First-principles data

Calculations on GeHfO8Si2 (space group P3) ((0001) plane strained biaxially by +0.8%) with PBEsol yield an electron band mass of 0.66 m₀.